crystal & space group & case & functional & remark & result \\
\hline
a single Fe adatom on bare monoclinic HfO2(-111) & - & unreacted with the surface & rev-vdW-DF2 & the same calculation in r2SCAN+rVV10 missed its lab check; rests on an intact structure that is metastable against reacting with the surface & adatom binding energy E$_b$, free-atom reference (positive = bound) 1.77 eV \\
ZnO & P63mc & wurtzite structure, in shear on (0001) along [1-100], other stresses relaxed & r²SCAN & - & stiffness of the softest long-wavelength acoustic mode at a shear strain of 31.5% 4.6 GPa \\
loss of F⁻ from TiF$_2$(OH)$_2$ on gas-phase electron attachment to leave neutral TiF(OH)$_2$ & - & - & r²SCAN-D4//ωB97X-D3(BJ) & not checked against measurements & thermochemical threshold at 0 K 2.75 eV \\
gaseous InH2⁺ & - & singlet, cation of: indium dihydride & ωB97X-D3(BJ) & - & ZPVE 0.337 eV \\
(001)-oriented SrTiO$_3$/SrHfO$_3$ perovskite superlattice & - & 1 and 1 cation planes in turn, stress-free, space group Pc & DD-PBE0 on r²SCAN+rVV10 geometries & not checked against measurements; its symmetry isn't settled & calculated E$_{gap}$ 4.27 eV \\
H$_2$S on unpassivated, bare Re(0001) & - & coverage 0.95 per nm², reacted: split into S (on Re) and 2 × H (on Re), 2 S-H bonds opened & r²SCAN+rVV10 & this method missed its lab check; other products may be lower & reactive adsorption energy relative to the gas-phase molecule (negative = exothermic) -4.41 eV \\
gas-phase reaction AlH2Cl → AlCl + H2 & - & - & r²SCAN-D4//PBE0-D3(BJ) & not checked against measurements & enthalpy of reaction at 298 K 81.3 kJ mol⁻¹ \\
BH$_2$N(C(CH$_3$)(NCH$_3$))(CH$_3$) on a (111)-oriented Ir surface & - & - & RPBE//rev-vdW-DF2 & the same calculation in rev-vdW-DF2 missed its lab check; a bond is so stretched that an adsorbate may be little more than its pieces; some starts fell apart, so it may be short-lived & adsorption energy (negative values indicate binding) -0.73 eV; formation energy (gas-phase reference states: BH$_3$, NH$_3$, CH$_4$, H$_2$) 3.32 eV \\
clean Si(001)-2×1, strained by −3.0% in its plane & - & reaction SiH2Cl2(g) → SiH2Cl* + Cl* (dissociative adsorption; the two halves go to the two atoms of one dimer) at whichever two nearby dimer atoms give the lowest path (bare Si and bare Si), 2.22 nm² cell & transition-state theory on RPBE//r²SCAN+rVV10 & r2SCAN+rVV10 missed its lab check on barriers & log10 of the reaction rate per free site in s⁻¹ from the gas at 1 Torr and 400 °C -1.5; log10 of the reaction rate per free site in s⁻¹ from the gas at 1 Torr and 600 °C -0.9; log10 of the reaction rate per free site in s⁻¹ from the gas at 1 Torr and 800 °C -0.4; log10 of the reaction rate per free site in s⁻¹ from the gas at 1 Torr and 1000 °C -0.1 \\
a-Al$_2$O$_3$ (7.2 OH/nm²) & - & MoCl5 adsorbed on a full inhibitor layer of butylphosphonic acid (bound by BuPO3H2 + OH* → PC4H10O3* + H2O; 5.4 per nm²), 1.11 nm² cell & r²SCAN+rVV10 & not checked against measurements; one patch of a glass that a learned potential made; the reference layer relaxed to a lower form; the slab has a lower form & adsorption energy for molecular (undissociated) adsorption, negative if favorable -0.52 eV \\
the hcp Ru(0001) / 4 atomic planes of rock-salt TaN(001) / hcp Ru(0001) junction & - & listed from the bottom up, matched at 15:10:15 surface cells, strained by up to 1.8%, each crystal's close-packed rows turned from the last one's by 4° then 4° & PBEsol + Landauer transport & the same calculation in r2SCAN missed its lab check on sharp joins of pure metals; an idealized interface & RA product 5.00 fΩ m²; mean probability of electron backscattering at the interface 89.3 %; areal Landauer conductance 0.1788 ×10¹⁵ S/m² \\
α-cristobalite SiO$_2$(101) with a single-silanol density of 4.9 nm⁻² & - & reaction O-ZrCl3* + H → O-ZrCl2* + HCl (ligand's removal by a hydrogen atom; following O-H* + ZrCl4 → O-ZrCl3* + HCl; the grafted Zr is bonded to one O and one OH of the surface), 1.63 nm² cell & RPBE//r²SCAN+rVV10 & not checked against measurements & ΔE from infinitely separated reactants to infinitely separated products 0.09 eV; energy of the adsorbed products relative to the separated reactants, prior to desorption -0.08 eV; desorption energy E$_{des}$ of the gaseous product 0.18 eV \\
cyclo[C(CHCH)CHCHCHCHCH]_ad + O_ad → cyclo[C(CHC)CHCHCHCHCH]_ad + OH_ad on the (10$\bar{1}$1) surface of Ru & - & - & harmonic transition-state theory on rev-vdW-DF2 & this method missed its lab check on barriers & log10 of the forward reaction rate per site in s⁻¹ at unit coverages and 200 °C 0.6; log10 of the forward reaction rate per site in s⁻¹ at unit coverages and 300 °C 2.8; log10 of the forward reaction rate per site in s⁻¹ at unit coverages and 400 °C 4.3; log10 of the backward rate constant in site⁻¹ s⁻¹ at 300 °C and unit coverages 4.1 \\
amorphous mixed oxide of indium, gallium and zinc in the atomic proportions 3:1:1 & - & In atom (bonded to 6 O at 2.10 to 2.51 Å), defect-free, quenched sample 4 & r²SCAN with semicore states & such values missed their lab check, which had only other elements; a learned potential made the glass & C_Q(¹¹⁵In) 203 MHz \\
the 180° domain wall on (11-20) in wurtzite Al0.500Sc0.250Ga0.250N & - & the armchair inversion boundary, one random arrangement of 240 sites & LDA on r²SCAN+rVV10 geometries & not checked against measurements & domain wall energy density 225 mJ/m²; mean DW migration barrier, planar wall, per step 202 mJ/m² \\
aqueous half-reaction [Cu(N2H4)(H2O)5]²⁺ + e⁻ ⇌ [Cu(N2H4)(H2O)2]⁺ + 3 H2O & - & ligand, in any protonation state: hydrazine & r²SCAN-D4/SMD//B3LYP-D4 with no outer waters and a literature proton hydration energy & the same calculation in ωB97M-V/SMD missed its lab check; the method's mean absolute error on like measurements is 0.26 V & E° vs SHE 0.23 V \\
the reaction cyclo[CH(O)CHCHCHCH]* → (Cp)* + O* on Mo(111) & - & - & harmonic transition-state theory on rev-vdW-DF2 & this method missed its lab check on barriers & log10 of the rate constant of the forward reaction in s⁻¹ at 200 °C 10.6; log10 of the rate constant of the forward reaction in s⁻¹ at 300 °C 11.1; log10 of the rate constant of the forward reaction in s⁻¹ at 400 °C 11.5; log10 of the backward rate constant in site⁻¹ s⁻¹ at 300 °C and unit coverages -2.2 \\
gas-phase reaction BCl2(StBu) → BCl2(SH) + Me2C=CH2 & - & - & transition-state theory on PBE0-D3(BJ) & not checked against measurements & decadic logarithm of k∞ in s⁻¹ at a temperature of 200 °C -8.1; decadic logarithm of k∞ in s⁻¹ at a temperature of 300 °C -4.2; decadic logarithm of k∞ in s⁻¹ at a temperature of 400 °C -1.4 \\
W(NtBu)2(NMe2)2 adsorbed on fluorinated β-Ga2O3(010), with 2.9 terminal F and 8.7 bridging F per nm² & - & coverage 0.49 per nm², intact & r²SCAN+rVV10 & not checked against measurements; the surface is metastable, as it has a lower form & E$_{ads}$ (negative for stable adsorption) -3.27 eV \\
a-Si$_3$N$_4$ slab terminated by NH$_2$ (4.3 nm⁻²) and NH (4.3 nm⁻²) & - & reaction N-H* + Si2Cl6 → N-Si(SiCl3)Cl2* + HCl, 1.16 nm² cell & optB88-vdW//r²SCAN+rVV10 & not checked against measurements; its edge-sharing tetrahedra may be unusually reactive; one patch of a glass that a learned potential made; the adsorbed by-product has given its proton to another atom; the slab has a lower form & reaction energy from the separated reactants to the adsorbed products -1.34 eV; product desorption energy 0.85 eV \\
AlCl₂ surface species on an Al₃Ti(110) slab with aluminum termination & - & - & rev-vdW-DF2 & this method missed its lab check & formation energy relative to Al(s), HCl(g) and H$_2$(g) -3.44 eV \\
reaction cyclo[CH(SiCl3)CHCHCHCH]* → cyclo[CH(SiCl2)CHCHCHCH]* + Cl* on Si-terminated TiSi(210) (axes b < c < a) & - & - & rev-vdW-DF2 & this method missed its lab check & activation barrier relative to the adsorbed reactant 0.63 eV; apparent activation energy relative to the gas-phase reactant -0.39 eV \\
solid Al(C11H13N2O)(Me)2 (C11H13N2O has SMILES CC([O-])=CC(C)=NCc1ccccn1) & - & molecular crystal, space group Pnma, 4 formula units per primitive cell & rev-vdW-DF2 & - & average Al–O bond length 1.911 angstrom; average Al–N bond length 2.068 angstrom; average Al–C bond length 2.001 angstrom; intermolecular d$_{min}$(C···H) 2.60 angstrom; shortest intermolecular hydrogen–hydrogen contact distance 2.10 angstrom; intermolecular d$_{min}$(O···H) 2.53 angstrom \\
amorphous mixed oxide of indium, gallium and zinc in the atomic proportions 2:2:1 & - & Ga atom (neighbours O at 1.87, 1.88, 1.88 and 1.88 Å; H at 1.92 Å; nearest metal Zn at 3.02 Å; 1.92 Å from the defect) at interstitial H (charge 0; as H on metal; nearest metals Zn at 1.7 Å, Ga at 1.9 Å, In at 2.9 Å, Ga at 3.1 Å and In at 3.1 Å) & HSE06 on r²SCAN geometries & a learned potential made the glass; the structure isn't a minimum in HSE06; this form is never the stable one in HSE06 & s-orbital spin population in the atom's PAW sphere -0.007 electrons; p-orbital spin population in the atom's PAW sphere -0.003 electrons; local d spin magnetization in the PAW sphere 0.013 electrons \\